Calculated properties

formula	symmetry	case	functional	E_vac − EF [eV]
CuDyGe(0001) surface	No. 186	top layer a half-occupied layer of Dy, then Ge	DFT-r2SCAN	2.2
Ni3La(0001) surface	No. 166	top layer a half-occupied layer of Ni, then La	DFT-r2SCAN	2.8
In9Ir2Ba(0001) surface	No. 191	top layer Ir2In3 (out of BaIr2In3), then 6 In	DFT-r2SCAN	4.3
AuAgBa2P2(0001) surface	No. 187	top layer a half-occupied layer of Ba, then AuP	r2SCAN+rVV10	1.7
GaHf2Sb3(100) surface	No. 115	top layer HfGaSb, then HfSb2	DFT-r2SCAN	4.2
Ga4Ca(101) surface	No. 139	top layer Ga, then Ga and Ga	DFT-r2SCAN	4.5
Sn2ZnBeAs4(110) surface	No. 121	top layer a half-occupied layer of As, then 2 Sn	DFT-r2SCAN	4.6
RuMn(111) surface	No. 221	top layer Ru, then Mn	DFT-r2SCAN	4.0